{"compound": "Pt_5/ML-MoSe2 (ML = monolayer)", "system": "unreacted with the surface", "method": "PBEsol", "remark": "the same calculation in r2SCAN+rVV10 missed its lab check; the program warned about an electronic state; the flat form may be barely stable, or a saddle", "E_upright/heaped − E_flat [eV]": -1.19}
{"compound": "a 5-atom Zn cluster on monolayer 1T-SnS2", "system": "unreacted with the surface", "method": "rev-vdW-DF2", "remark": "the same calculation in r2SCAN+rVV10 missed its lab check; rests on an intact structure that is metastable against reacting with the surface; the flat form isn't level", "E_upright/heaped − E_flat [eV]": 0.02}
{"compound": "indium cluster (n = 6) on a bare GaAs(110) substrate", "system": "unreacted with the surface", "method": "HSE06+D3(BJ)//r2SCAN+rVV10", "remark": "the same calculation in r2SCAN+rVV10 missed its lab check; the flat form isn't level", "E_upright/heaped − E_flat [eV]": 0.61}
{"compound": "adsorbed manganese cluster of 4 atoms on the clean Ta-terminated θ-TaN(0001) surface", "system": "unreacted with the surface", "method": "RPBE", "remark": "the same calculation in r2SCAN+rVV10 missed its lab check", "E_upright/heaped − E_flat [eV]": 1.31}
{"compound": "Al_4 adsorbed on pristine rutile TiO2(110)", "system": "unreacted with the surface", "method": "HSE06+D3(BJ)//r2SCAN+rVV10", "remark": "the same calculation in r2SCAN+rVV10 missed its lab check; an atom lies within the surface; the lowest form lies wholly beneath the top layer; the two forms lie at unlike depths, so it's no preference of shape; the program warned about an electronic state; depends on the slab's thickness", "E_upright/heaped − E_flat [eV]": 5.05}
{"compound": "Zn_2/ZnO(10-10) (wurtzite, bare surface)", "system": "unreacted with the surface", "method": "r2SCAN+rVV10", "remark": "this method missed its lab check", "E_upright/heaped − E_flat [eV]": 0.51}
{"compound": "a 4-atom Re cluster on bare monoclinic HfO2(-111)", "system": "unreacted with the surface", "method": "r2SCAN+rVV10", "remark": "this method missed its lab check; rests on an intact structure that is metastable against reacting with the surface", "E_upright/heaped − E_flat [eV]": 0.63}
{"compound": "niobium cluster (n = 4) on a bare MgO(100) substrate", "system": "unreacted with the surface", "method": "PBEsol", "remark": "the same calculation in r2SCAN+rVV10 missed its lab check", "E_upright/heaped − E_flat [eV]": 1.52}